DFT results

supported Bi_6 cluster on Mo(110) with a half-monolayer (2×1) adlayer of O in 3-fold hollows, without surface reaction; r2SCAN+rVV10 (remark: this method missed its lab check; a larger cell may hold a lower, longer shape; the flat form isn't level); energy of the heaped or upright form less the flat-lying form: 0.47 eV